Simulation summary

formula, case, theory, remark, result
rearranged form of amorphous SiO2 with F, "one impact of a neutral 15 eV Ar atom, incident along the normal, on a line that passes 0.56 Å from F 1.4 Å below the top and 0.92 Å from Si 2.3 Å below the top, slab at 0 K, at the moment of the greatest force on the projectile", r²SCAN molecular dynamics, "one trajectory, not a mean; a learned potential made the glass", "force felt by the impacting particle 17.7 eV/Å; distance from the impinging particle to its closest fluorine neighbor 1.75 angstrom; depth of the projectile relative to the highest host atom (positive below, negative above) -0.03 angstrom"
(0001) facet of a graphite crystal, "one impact of a neutral 30 eV Ar atom, incident along the normal, aimed at a point 0.1 Å from the middle of the widest gap between the top atoms, on a line that passes 1.32 Å from C at the top and 1.36 Å from C at the top, slab at 0 K, at the moment of the greatest force on the projectile", r²SCAN molecular dynamics, "one trajectory, not a mean", "force felt by the impacting particle 30.7 eV/Å; distance from the impinging particle to its closest carbon neighbor 1.88 angstrom; depth of the projectile relative to the highest host atom (positive below, negative above) -1.12 angstrom; projectile kinetic energy E_k 10.02 eV"
surface-fluorinated monoclinic HfO2(-111) (F areal density 18.3 nm⁻²), "one impact of a neutral 35 eV Ar atom, incident along the normal, aimed at a point 0.1 Å from the highest Hf atom, on a line that passes 0.54 Å from F 1.8 Å above the top and 0.10 Å from Hf at the top, slab at 0 K, at the moment of the greatest force on the projectile", r²SCAN molecular dynamics, "one trajectory, not a mean", "force felt by the impacting particle 35.5 eV/Å; distance from the impinging particle to its closest fluorine neighbor 1.49 angstrom; depth of the projectile relative to the highest host atom (positive below, negative above) -2.77 angstrom; projectile kinetic energy E_k 15.08 eV"
bare W(100) slab, "one impact of a neutral 8 eV He atom, incident along the normal, on a line that passes 0.90 Å from W at the top and 1.31 Å from W 1.5 Å below the top, slab at 0 K, at the moment of the greatest force on the projectile", r²SCAN molecular dynamics, "one trajectory, not a mean", "force felt by the impacting particle 22.2 eV/Å; distance from the impinging particle to its closest tungsten neighbor 1.32 angstrom; depth of the projectile relative to the highest host atom (positive below, negative above) -0.88 angstrom; projectile kinetic energy E_k 2.20 eV"
Br-passivated 2×1 Si(100) surface with each dimer atom capped by a single Br, "one impact of a neutral 25 eV Ar atom, incident along the normal, on a line that passes 0.93 Å from Br 2.1 Å above the top and 0.70 Å from Si at the top, slab at 0 K, at the moment of the greatest force on the projectile", r²SCAN molecular dynamics, "one trajectory, not a mean", "force felt by the impacting particle 34.7 eV/Å; distance from the impinging particle to its closest bromine neighbor 1.70 angstrom; depth of the projectile relative to the highest host atom (positive below, negative above) -3.27 angstrom; projectile kinetic energy E_k 8.85 eV"
bare Mo(110) slab, "one impact of a neutral 25 eV F atom, θ_i = 0° from the normal, aim point 0.1 Å off the topmost Mo, impact parameter b = 0.10 Å (top Mo) and 1.47 Å (Mo, 2.1 Å deep), T_slab = 0 K, at peak projectile force F_max", r²SCAN molecular dynamics, "one trajectory, not a mean", "force felt by the impacting particle 122.3 eV/Å; distance from the impinging particle to its closest molybdenum neighbor 1.16 angstrom; depth of the projectile relative to the highest host atom (positive below, negative above) -1.14 angstrom; projectile kinetic energy E_k 1.92 eV"
two-dimensional MoS2 monolayer, "one impact of a neutral 25 eV Ar atom, incident along the normal, on a line that passes 1.44 Å from S at the top and 1.89 Å from S at the top, slab at 0 K, at the moment of the greatest force on the projectile", r²SCAN molecular dynamics, "one trajectory, not a mean", "force felt by the impacting particle 15.2 eV/Å; distance from the impinging particle to its closest sulfur neighbor 1.88 angstrom; depth of the projectile relative to the highest host atom (positive below, negative above) -0.84 angstrom; projectile kinetic energy E_k 13.08 eV"
a-Si3N4 with F and NH after structural rearrangement, "one impact of a neutral 50 eV Ar atom, incident along the normal, on a line that passes 1.77 Å from H 0.7 Å above the top and 1.30 Å from N at the top, slab at 0 K, at the moment of the greatest force on the projectile", r²SCAN molecular dynamics, "one trajectory, not a mean; a learned potential made the glass", "force felt by the impacting particle 47.8 eV/Å; distance from the impinging particle to its closest silicon neighbor 1.52 angstrom; depth of the projectile relative to the highest host atom (positive below, negative above) 0.19 angstrom"